DFT results

## short-circuited IrO2(110)/P4mm-PbTiO3(001)/IrO2(110) heterostructure with O-terminated IrO2 at both interfaces, 11 cation planes thick, ending in TiO2, rutile IrO2 strained to fit the film, abrupt single-domain model, at the interface that the polarization points away from
r2SCAN+rVV10 results
remark: not checked against measurements; an electrode reconstructed; the film reconstructed here
interfacial O–Ir contact density (O in the film, Ir in the electrode): 5.3 per nm²
min. contact length (film O to electrode Ir): 1.97 Å
interatomic distance averaged over O(film)···Ir(electrode) contacts: 2.01 Å
interfacial Ti–O contact density (Ti in the film, O in the electrode): 4.0 per nm²
min. contact length (film Ti to electrode O): 2.04 Å
interatomic distance averaged over Ti(film)···O(electrode) contacts: 2.09 Å